Q: What does PBEsol give for the neutral Si vacancy (V$_{\mathrm{Si}}$) (next to 5 Si and 5 W) in orthorhombic ordered WGe$_{0.5}$Si$_{1.5}$ (Amm2) (36 atoms per supercell)?
A: The D(E) averaged from about 0.4 eV below to about 0.4 eV above E$_{F}$ is 0.295 states/eV per atom.